Computed values

formula  case  method  remark  log10[uptake rate on W(110) / uptake rate on SiO2] at 150 °C  log10[uptake rate on W(110) / uptake rate on SiO2] at 250 °C  log10[uptake rate on W(110) / uptake rate on SiO2] at 350 °C
clean W(110) vs. amorphous SiO2 with 4.1 OH/nm²  initial uptake of HfCl4 after the inhibitor bis(dimethylamino)dimethylsilane (100 Pa; a layer with a one-molecule gap in each cell wherever it stays), gas-phase precursor at a pressure of 10 Pa  transition-state theory on r2SCAN+rVV10 (no better than guessing on published processes)  this method missed its lab check on sticking probabilities; first steps on ideal surfaces, not a film's selectivity; one patch of a glass that a learned potential made; the slab has a lower form; this approach missed its lab check on selectivity; uptake on SiO2 may be too high; uptake on W(110) may be too high  0.1  0.5  1.1